DFT results

At the DFT-r2SCAN level, N11NaNb4Sc2Ti4 in P63mc shows a volume of 10.5 Å³/atom.

According to DFT-r2SCAN, a (211) slab of BaCaH2S2Sr in I4mm has a surface energy of 0.56 J/m2.

As measured, CsF (NaCl structure, Fm-3m) has a shear modulus of 9.61 GPa (polycrystal, 298 K, Voigt-Reuss-Hill average of single-crystal constants, from single-crystal elastic constants) and a Young's modulus of 25.41 GPa (polycrystal, 298 K, Voigt-Reuss-Hill average of single-crystal constants, from single-crystal elastic constants). At the DFT-r2SCAN level, CsF in P63/mmc shows a shear modulus of 10 GPa and a Young's modulus of 27 GPa.

At the DFT-r2SCAN level, In8MgSc7Te16 in C2/m shows a formation energy of -0.96 eV/atom.

According to DFT-r2SCAN, B2Nb2Os in P4/mnc has a volume of 11.9 Å³/atom.

At the r2SCAN+rVV10 level, BaLa2Se4TeZn in I4/mcm shows a mean surface energy of the equilibrium shape of 0.67 J/m², a share of the equilibrium shape on its main form of face of 29 %, a flatness of the equilibrium shape of 1.05, an elongation of the equilibrium shape of 1, a sphericity of the equilibrium shape of 0.96 and a formation energy of a 5 nm particle of -1.776 eV per atom.

According to DFT-r2SCAN, a (012) slab of Ga2Ir2Sn in Pcca has a surface energy of 1.30 J/m2.

At the r2SCAN+rVV10 level, a (1-10) slab of FMoS7Se8Si7 in P1 (remark: may be polar) shows a surface energy of 0.48 J/m2.